Calculated properties

formula & symmetry & system & method & volume [Å³/atom] \\
\hline
Nb4W2RuCu & R-3m & - & DFT-r2SCAN & 16.2 \\
Mg$_3$HgZn$_4$Se$_8$ & P3m1 & -1% equibiaxial strain in (0001) & DFT-r2SCAN & 24.5 \\